Calculated properties

We ran r2SCAN meta-GGA on NiRu2Ir6 (C2/m) and found that its avg. Bader charge (Ni) is 0.25 e, its avg. Bader charge (Ru) is 0.33 e and its avg. Bader charge (Ir) is -0.15 e.

When Y5As2O10Br (C2/m) is calculated with r2SCAN meta-GGA, the avg. Bader charge (Y) is 2.25 e, the avg. Bader charge (As) is 1.72 e, the avg. Bader charge (O) is -1.39 e and the avg. Bader charge (Br) is -0.76 e.

When orthorhombic ScMgZr2 (#25) is calculated with r2SCAN meta-GGA, the avg. Bader charge (Sc) is 1.00 e, the avg. Bader charge (Mg) is 0.87 e and the avg. Bader charge (Zr) is -0.93 e.

We ran r2SCAN meta-GGA on tetragonal CoRh6Pt (#123) and found that its avg. Bader charge (Co) is 0.50 e, its avg. Bader charge (Rh) is -0.03 e and its avg. Bader charge (Pt) is -0.31 e.

We ran r2SCAN meta-GGA on tetragonal Mg4NiZn3 (#123) and found that its avg. Bader charge (Mg) is 1.55 e, its avg. Bader charge (Ni) is -1.81 e and its avg. Bader charge (Zn) is -1.46 e.

When Eu2Sc2Ge2O (I4/mmm) is calculated with r2SCAN meta-GGA, the avg. Bader charge (Eu) is 1.27 e, the avg. Bader charge (Sc) is 1.58 e, the avg. Bader charge (Ge) is -2.11 e and the avg. Bader charge (O) is -1.49 e.

We ran r2SCAN meta-GGA on hexagonal Sc6CoIn2 (#189) and found that its avg. Bader charge (Sc) is 1.27 e, its avg. Bader charge (Co) is -3.15 e and its avg. Bader charge (In) is -2.23 e.

We ran r2SCAN meta-GGA on triclinic Fe4Ni5Pt3 (#2) and found that its avg. Bader charge (Fe) is 0.58 e, its avg. Bader charge (Ni) is 0.04 e and its avg. Bader charge (Pt) is -0.84 e.

When tetragonal MoCr2Ge (#131) is calculated with r2SCAN meta-GGA, the avg. Bader charge (Mo) is 0.04 e, the avg. Bader charge (Cr) is 0.41 e and the avg. Bader charge (Ge) is -0.87 e.

We ran r2SCAN meta-GGA on orthorhombic PdSn4 (#68) and found that its avg. Bader charge (Pd) is -0.83 e and its avg. Bader charge (Sn) is 0.21 e.

We ran r2SCAN meta-GGA on cubic Sr2MgIn (#225) and found that its avg. Bader charge (Sr) is 1.22 e, its avg. Bader charge (Mg) is -0.56 e and its avg. Bader charge (In) is -1.89 e.

When orthorhombic CsRbPdS2 (#44) is calculated with r²SCAN+rVV10, the avg. Bader charge (Cs) is 0.75 e, the avg. Bader charge (Rb) is 0.80 e, the avg. Bader charge (Pd) is 0.22 e and the avg. Bader charge (S) is -0.89 e.

When tetragonal WMnRh6 (#123) is calculated with r2SCAN meta-GGA, the avg. Bader charge (W) is 1.15 e, the avg. Bader charge (Mn) is 0.91 e and the avg. Bader charge (Rh) is -0.34 e.

We ran r2SCAN meta-GGA on hexagonal Ca2Ag6Ga3 (#189) and found that its avg. Bader charge (Ca) is 1.42 e, its avg. Bader charge (Ag) is -0.39 e and its avg. Bader charge (Ga) is -0.16 e.

When SrRhSn3 (I4mm) is calculated with r2SCAN meta-GGA, the avg. Bader charge (Sr) is 1.40 e, the avg. Bader charge (Rh) is -1.06 e and the avg. Bader charge (Sn) is -0.11 e.

When orthorhombic ZrRhGa (#62) is calculated with r2SCAN meta-GGA, the avg. Bader charge (Zr) is 1.62 e, the avg. Bader charge (Rh) is -1.36 e and the avg. Bader charge (Ga) is -0.26 e.

When BaLa2CrN4 (Cmcm) is calculated with r2SCAN meta-GGA, the avg. Bader charge (Ba) is 1.38 e, the avg. Bader charge (La) is 1.81 e, the avg. Bader charge (Cr) is 1.53 e and the avg. Bader charge (N) is -1.63 e.

When orthorhombic SrLaAuSe3 (#63) is calculated with r²SCAN+rVV10, the avg. Bader charge (Sr) is 1.54 e, the avg. Bader charge (La) is 1.82 e, the avg. Bader charge (Au) is -0.26 e and the avg. Bader charge (Se) is -1.03 e.

We ran r2SCAN meta-GGA on Ca3Zn2Si4 (C2/m) and found that its avg. Bader charge (Ca) is 1.39 e, its avg. Bader charge (Zn) is -0.33 e and its avg. Bader charge (Si) is -0.88 e.

When monoclinic K3NaV2Cl9 (#12) is calculated with r²SCAN+U+rVV10, the avg. Bader charge (K) is 0.90 e, the avg. Bader charge (Na) is 0.87 e, the avg. Bader charge (V) is 1.64 e and the avg. Bader charge (Cl) is -0.76 e.

We ran r²SCAN+rVV10 on monoclinic Ba2PbUS6 (#12) and found that its avg. Bader charge (Ba) is 1.54 e, its avg. Bader charge (Pb) is 1.11 e, its avg. Bader charge (U) is 2.17 e and its avg. Bader charge (S) is -1.06 e.

When monoclinic In2ZrBr4Cl2 (#12) is calculated with r²SCAN+rVV10, the avg. Bader charge (In) is 0.80 e, the avg. Bader charge (Zr) is 2.32 e, the avg. Bader charge (Br) is -0.64 e and the avg. Bader charge (Cl) is -0.69 e.

We ran r²SCAN+U on tetragonal Pb4Fe3O8Br (#123) and found that its avg. Bader charge (Pb) is 1.36 e, its avg. Bader charge (Fe) is 1.86 e, its avg. Bader charge (O) is -1.29 e and its avg. Bader charge (Br) is -0.72 e.

When monoclinic KScSn2Br8 (#10) is calculated with r²SCAN+rVV10, the avg. Bader charge (K) is 0.84 e, the avg. Bader charge (Sc) is 1.92 e, the avg. Bader charge (Sn) is 1.23 e and the avg. Bader charge (Br) is -0.65 e.

When cubic Dy2O3 (#206) is calculated with r2SCAN meta-GGA, the avg. Bader charge (Dy) is 2.16 e and the avg. Bader charge (O) is -1.44 e.

When Er2Ni2In (Cmmm) is calculated with r2SCAN meta-GGA, the avg. Bader charge (Er) is 1.47 e, the avg. Bader charge (Ni) is -1.05 e and the avg. Bader charge (In) is -0.85 e.

When orthorhombic GdPdIn2 (#63) is calculated with r2SCAN meta-GGA, the avg. Bader charge (Gd) is 1.50 e, the avg. Bader charge (Pd) is -1.18 e and the avg. Bader charge (In) is -0.16 e.

When cubic TiNiCu2 (#216) is calculated with r2SCAN meta-GGA, the avg. Bader charge (Ti) is 1.45 e, the avg. Bader charge (Ni) is -0.67 e and the avg. Bader charge (Cu) is -0.39 e.

When monoclinic IrGeAs (#14) is calculated with r2SCAN meta-GGA, the avg. Bader charge (Ir) is -0.49 e, the avg. Bader charge (Ge) is 0.52 e and the avg. Bader charge (As) is -0.02 e.

We ran r²SCAN+rVV10 on rhombohedral Sb2TeCl (#166) and found that its avg. Bader charge (Sb) is 0.51 e, its avg. Bader charge (Te) is -0.39 e and its avg. Bader charge (Cl) is -0.63 e.

When monoclinic PdAsO4 (#15) is calculated with r2SCAN meta-GGA, the avg. Bader charge (Pd) is 1.31 e, the avg. Bader charge (As) is 2.79 e and the avg. Bader charge (O) is -1.02 e.

We ran r2SCAN meta-GGA on TiRhSi2 (Pnma) and found that its avg. Bader charge (Ti) is 1.40 e, its avg. Bader charge (Rh) is -1.34 e and its avg. Bader charge (Si) is -0.03 e.